* Hf7ZrO16 (P1), gap: HSE06, wavelength: 532, thickness: 500: r2SCAN with independent particles and HSE06's gap, at long wavelengths independent-particle refractive index in the long-wavelength limit 2.10, zero-frequency birefringence at the independent-particle level 0.050
* monoclinic O11 Te4 Tm2 (C2/c, No. 15), gap: own, wavelength: 589, thickness: 500: r2SCAN with independent particles and r2SCANh's gap, at long wavelengths independent-particle refractive index in the long-wavelength limit 2.09, zero-frequency birefringence at the independent-particle level 0.237
* triclinic Fe9 O10 (P1̄, No. 2), gap: own, wavelength: 700, thickness: 200: r2SCAN+U with independent particles and r2SCAN+U's gap, at long wavelengths independent-particle refractive index in the long-wavelength limit 2.40, zero-frequency birefringence at the independent-particle level 0.241
* tetragonal Ag2 Be1 Si1 Te4 (I4̄2m, No. 121), gap: HSE06, wavelength: 589, thickness: 500: r2SCAN with independent particles and HSE06's gap, at long wavelengths independent-particle refractive index in the long-wavelength limit 2.96, zero-frequency birefringence at the independent-particle level 0.077
* Bi2O2(TeO3) (Aem2), gap: HSE06, wavelength: 589, thickness: 500: r2SCAN with independent particles and HSE06's gap, at long wavelengths independent-particle refractive index in the long-wavelength limit 2.207, zero-frequency birefringence at the independent-particle level 0.051; vs observed: refractive index 2.35 (smirnite, at 589 nm, least principal value)
* monoclinic Cd2 Mg1 Te3 (Cc, No. 9), gap: G0W0, wavelength: 248, thickness: 500: r2SCAN with independent particles and G0W0's gap, at long wavelengths independent-particle refractive index in the long-wavelength limit 2.45, zero-frequency birefringence at the independent-particle level 0.006
* orthorhombic O5 S1 Ti1 (Pnma, No. 62), gap: HSE06, wavelength: 589, thickness: 500: r2SCAN with independent particles and HSE06's gap, at long wavelengths independent-particle refractive index in the long-wavelength limit 1.84, zero-frequency birefringence at the independent-particle level 0.121
* mullite-type Bi₂Fe₄O₉, gap: own, wavelength: 413, thickness: 200: r2SCAN+U with independent particles and r2SCAN+U's gap, at long wavelengths independent-particle refractive index in the long-wavelength limit 2.31, zero-frequency birefringence at the independent-particle level 0.058
* Cd3ZnSe4 (P-43m), gap: HSE06, wavelength: 193, thickness: 500: r2SCAN+rVV10 with independent particles and HSE06's gap, at long wavelengths independent-particle refractive index in the long-wavelength limit 2.49, zero-frequency birefringence at the independent-particle level 0.000
* monoclinic C2 Co3 O10 Se2 (C2/m, No. 12), gap: HSE06, wavelength: 193, thickness: 500: r2SCAN+rVV10 with independent particles and HSE06's gap, at long wavelengths independent-particle refractive index in the long-wavelength limit 1.90, zero-frequency birefringence at the independent-particle level 0.180
* tetragonal Cr1 Ga1 O6 Te1 (P4₂nm, No. 102), gap: HSE06, wavelength: 589, thickness: 500: r2SCAN+U with independent particles and HSE06's gap, at long wavelengths independent-particle refractive index in the long-wavelength limit 2.02, zero-frequency birefringence at the independent-particle level 0.122
* orthorhombic O4 S3 Tb4 (Amm2, No. 38), gap: own, wavelength: 589, thickness: 500: r2SCAN with independent particles and r2SCANh's gap, at long wavelengths independent-particle refractive index in the long-wavelength limit 2.311, zero-frequency birefringence at the independent-particle level 0.465
* hexagonal La5 O13 Si3 (P6₃/m, No. 176), gap: own, wavelength: 589, thickness: 500: r2SCAN with independent particles and r2SCAN0's gap, at long wavelengths independent-particle refractive index in the long-wavelength limit 2.051, zero-frequency birefringence at the independent-particle level 0.125
* tetragonal F5 Tl2 V1 (P4/mmm, No. 123), gap: own, wavelength: 193, thickness: 500: r2SCAN with independent particles and r2SCAN's gap, at long wavelengths independent-particle refractive index in the long-wavelength limit 1.78, zero-frequency birefringence at the independent-particle level 0.010
* cubic Ag₂WO₄, gap: HSE06, wavelength: 589, thickness: 500: r2SCAN with independent particles and HSE06's gap, at long wavelengths independent-particle refractive index in the long-wavelength limit 2.03, zero-frequency birefringence at the independent-particle level 0.000
* calcium-ferrite-type CaGa₂O₄ (Pnma, No. 62), gap: HSE06, wavelength: 589, thickness: 500: r2SCAN with independent particles and HSE06's gap, at long wavelengths independent-particle refractive index in the long-wavelength limit 1.909, zero-frequency birefringence at the independent-particle level 0.025; vs observed: CaGa2O4 (phase not stated): refractive index 1.778 (at 589 nm, greatest principal value)
* NiMnSc2O6 (P21/c), gap: own, wavelength: 413, thickness: 200: r2SCAN+U with independent particles and r2SCAN+U's gap, at long wavelengths independent-particle refractive index in the long-wavelength limit 2.50, zero-frequency birefringence at the independent-particle level 0.087
* orthorhombic Bi1 In1 O3 (Pna2₁, No. 33), gap: own, wavelength: 589, thickness: 500: r2SCAN with independent particles and r2SCANh's gap, at long wavelengths independent-particle refractive index in the long-wavelength limit 2.259, zero-frequency birefringence at the independent-particle level 0.065
* tetragonal As4 Ba2 Fe2 O11 (I4/mcm, No. 140), gap: HSE06, wavelength: 589, thickness: 500: r2SCAN+U with independent particles and HSE06's gap, at long wavelengths independent-particle refractive index in the long-wavelength limit 1.94, zero-frequency birefringence at the independent-particle level 0.014
* double perovskite Sr₂MgWO₆ (I4/m, No. 87), gap: own, wavelength: 532, thickness: 500: r2SCAN with independent particles and HSE06's gap, at long wavelengths independent-particle refractive index in the long-wavelength limit 2.03, zero-frequency birefringence at the independent-particle level 0.007
* alpha-SnSe, gap: HSE06, wavelength: 589, thickness: 500: r2SCAN+rVV10 with independent particles and HSE06's gap, at long wavelengths independent-particle refractive index in the long-wavelength limit 3.841, zero-frequency birefringence at the independent-particle level 0.189; vs observed: refractive index 3.8 (at 589 nm)
* SrY2O4 (Pnma), gap: HSE06, wavelength: 589, thickness: 500: r2SCAN with independent particles and HSE06's gap, at long wavelengths independent-particle refractive index in the long-wavelength limit 1.905, zero-frequency birefringence at the independent-particle level 0.034
* CuAu-ordered Ga2SbAs (P-4m2), gap: HSE06, wavelength: 589, thickness: 500: r2SCAN with independent particles and HSE06's gap, at long wavelengths independent-particle refractive index in the long-wavelength limit 3.537, zero-frequency birefringence at the independent-particle level 0.033
* Mg4Te3Se (Pmn21), gap: G0W0, wavelength: 589, thickness: 30: r2SCAN with independent particles and G0W0's gap, at long wavelengths independent-particle refractive index in the long-wavelength limit 2.12, zero-frequency birefringence at the independent-particle level 0.016